First-principles data

Task: estimate the DFT (r2SCAN) result for YLuCl2F4 (space group I4/mmm) (remark: doubtful: the cell and its end members may not have kept one structure).
Answer: energy of mixing from YLuF6 and YLuCl6 in the Fm-3m structure -18.75 meV/atom

Q: What does AM05 give for YLuCl₅F (space group #107) (remark: doubtful: it includes the strain energy of another functional's geometry)?
A: The energy of mixing from YLuF6 and YLuCl6 in the Fm-3m structure is 14.63 meV/atom.